Simulation summary

Task: estimate the HSE06 result for AlCuTa (Imma).
Answer: softest optical mode frequency at q = 0 (negative if unstable) 116.8 1/cm

Q: What does PET-OMat-S (machine-learned potential) give for Cu2Se4ZnZr (Aem2)?
A: The isotropic shear modulus μ (Hill approximation) is 12.15 GPa, the modulus of elasticity (Hill average) is 33.84 GPa, the maximum zone-centre phonon frequency ω_max of the modelled cell is 265.9 1/cm, the relative energy E_rel (reference: I-42m ordering) is 59.27 meV/atom, the VRH Poisson's ratio is 0.393 and the longitudinal sound speed in the polycrystalline material is 3.626 km s⁻¹.

Q: What does LDA give for C6H5FN2O2 (P21/c)?
A: The theoretical E_g^dir is 2.256 eV.

Task: estimate the PET-OMat-S (machine-learned potential) result for Hf2InN (R-3m) (under uniaxial strain of -1% in the [11-20] direction).
Answer: average volume per atom 16.9 Å³ per atom

Task: estimate the sX-LDA result for CaGa3Li (I-4m2).
Answer: mean density of states in a window of roughly ±0.2 eV centred on E_F 0.314 states/eV per atom

Q: What does AM05 give for Ni2Pt5 (I4/mmm)?
A: The mean density of states in a window of roughly ±0.2 eV centred on E_F is 1.767 states/eV per atom, the DOS spin polarization near E_F is -16.87 % and the maximum local spin moment is 0.591 μ_B.

Task: estimate the r2SCAN+rVV10+SOC result for C3HClTe3 (P21/c) (under 6 GPa).
Answer: m_e* 0.87 m0

Q: What does PBEsol give for Ti2Pd4Ni2B (I4/mmm)?
A: The heat of formation is -0.38 eV/atom.

Task: estimate the r2SCAN result for CoSi (C2/m).
Answer: mean density of states in a window of roughly ±0.2 eV centred on E_F 0.458 states/eV per atom, isotropic shear modulus μ (Hill approximation) 118.0 GPa, modulus of elasticity (Hill average) 299.0 GPa, VRH Poisson's ratio 0.267, longitudinal sound speed in the polycrystalline material 7.696 km s⁻¹ and speed of sound (shear waves, polycrystal) 4.340 km s⁻¹

Task: estimate the LDA result for Al2NiPt (Fm-3m).
Answer: second-order elastic constant C44 112.5 GPa and VRH Poisson's ratio 0.376

Q: What does PBEsol+SOC give for PtV (Pm-3m) (lattice fixed to that of TiPt)?
A: The net magnetization is 1.03 Bohr magnetons per atom.

Q: What does r2SCAN give for H6N4NiO4 (C2/m) (remark: doubtful)?
A: The hole effective mass (harmonic mean over directions) is 6.700 m0.